## rhombohedral DyNaO2 (No. 166)
GGA-PBEsol results
magnetic moment per atom: 1.25 μB/atom

## tetragonal SnPd5Te2 (No. 139), (001) biaxial strain, ε_∥ = +2%, ε_⊥ = 0
r2SCAN+D3(BJ) results
electronic DOS in a window of about ±0.2 eV centered on the Fermi energy: 0.456 states/eV per atom
strain energy E_s: 6.914 meV per atom
mean in-plane stress σ_∥ (positive = tensile): 2.349 GPa

## TiPtIn (P-62m)
MACE-MPA-0 (machine-learned potential) results
lowest ω_opt(Γ) (< 0 if imaginary): 49.70 1/cm

## cubic CoRh3 (No. 221)
PBEsol+SOC results
magnetic moment per atom: 0.68 μB/atom

## BaSrPb4O6 (Amm2), on the lattice of BaSrSn4O6
optB88-vdW results
m_e*: 0.30 m₀

## MgZn2Cl6 (C2/m)
HSE06+BSE results
lowest direct exciton binding energy: 1.035 eV
refractive index at λ = 589 nm from the Bethe–Salpeter equation: 1.961

## Au7In2Ga2 (C2/m)
PET-OMAD-S (machine-learned potential) results
remark: without LO-TO splitting
highest optical phonon frequency at Γ: 190 1/cm

## trigonal C6H10O3 (No. 145)
GW (G0W0@HSE06) results
calculated band gap E_g: 8.69 eV